{"compound": "the gas-phase protolysis W(NH2)Cl5 + NH3 → W(NH2)2Cl4 + HCl", "method": "ωB97M-V//ωB97X-D3(BJ)", "Eckart transmission coefficient for the highest-energy transition state at 100 °C": 1.7, "Eckart transmission coefficient for the highest-energy transition state at 200 °C": 1.4, "Eckart transmission coefficient for the highest-energy transition state at 300 °C": 1.2, "Eckart transmission coefficient for the highest-energy transition state at 400 °C": 1.2}
{"compound": "protolytic elimination of HCl from MoOClI3 + HI to form MoOI4 in the gas phase", "method": "ωB97M-V//ωB97X-D3(BJ)", "Eckart transmission coefficient for the highest-energy transition state at 100 °C": 1.1, "Eckart transmission coefficient for the highest-energy transition state at 200 °C": 1.1, "Eckart transmission coefficient for the highest-energy transition state at 300 °C": 1, "Eckart transmission coefficient for the highest-energy transition state at 400 °C": 1}
{"compound": "gas-phase abstraction SiH(N(CH3)2)3 + NH2 → Si(N(CH3)2)3 + NH3", "method": "ωB97M-V//ωB97X-D3(BJ)", "Eckart transmission coefficient for the highest-energy transition state at 100 °C": 1.8, "Eckart transmission coefficient for the highest-energy transition state at 200 °C": 1.5, "Eckart transmission coefficient for the highest-energy transition state at 300 °C": 1.3, "Eckart transmission coefficient for the highest-energy transition state at 400 °C": 1.2}
{"compound": "protolytic elimination of HCl from Hf(OH)Cl3 + H2O to form Hf(OH)2Cl2 in the gas phase", "method": "ωB97M-V//ωB97X-D3(BJ)", "Eckart transmission coefficient for the highest-energy transition state at 100 °C": 1.1, "Eckart transmission coefficient for the highest-energy transition state at 200 °C": 1, "Eckart transmission coefficient for the highest-energy transition state at 300 °C": 1, "Eckart transmission coefficient for the highest-energy transition state at 400 °C": 1}